(11-20)-oriented C1 Hf1 N1 Nb1 surface (space group #156), 4.6-Å-thick slab | DFT-PBE | work function: 3.8 eV
(010)-oriented Ta1 W1 surface (space group #65), 13.7-Å-thick slab | DFT-PBEsol | work function: 4.9 eV
Rh, film with its surfaces parallel to the (311) planes, slab thickness of about 11 Å | DFT-PBE | work function: 4.9 eV
(110)-oriented B2 FeCo surface (space group #221), 8.0-Å-thick slab | DFT (LDA) | work function: 4.6 eV
CoCu2 (space group I4/mmm), (001) surface, 22.5 Å film | DFT-PBE | work function: 4.5 eV
(10-10)-oriented Cr1 Ge1 Nb1 surface (space group #189), 5.8-Å-thick slab | DFT-r2SCAN (remark: doubtful) | work function: 4.3 eV
(110)-oriented Al1 Co2 Ta1 surface (space group #123), 3.9-Å-thick slab | DFT-r2SCAN | work function: 4.4 eV
(0001)-oriented Cu3 In1 O2 surface (space group #166), 9.8-Å-thick slab | DFT-PBE | work function: 4.6 eV